Simulation summary

With r2SCAN, we obtain for hexagonal N3TlY4 (P6_3/mmc) a density of 7.00 g/cm³, an energy above competing phases of 13 meV/atom, a cohesive energy of 5.70 eV/atom and a states at Fermi level of 0.21 per eV per atom.
With r²SCAN+U, we obtain for monoclinic O8Pb2Ti3 (C2/m) a density of 6.28 g/cm³ and an energy above competing phases of 22 meV/atom.
With r2SCAN, we obtain for monoclinic LaMgO6SbSr (P2_1) a density of 6.14 g/cm³ and a cohesive energy of 5.57 eV/atom.
With r²SCAN+rVV10, we obtain for orthorhombic PS4Sc5 (Immm) a density of 3.59 g/cm³, an energy above competing phases of 8 meV/atom, a cohesive energy of 5.78 eV/atom and a states at Fermi level of 0.47 per eV per atom.